Compound	Space group	Method	Remark	Mixing enthalpy with respect to Cm ZrTaSnTe6 and Cm TiTaSnTe6 [meV/atom]
Sn2Ta2Te12TiZr	P1, triclinic	rev-vdW-DF2	doubtful: it includes the strain energy of another functional's geometry	2.107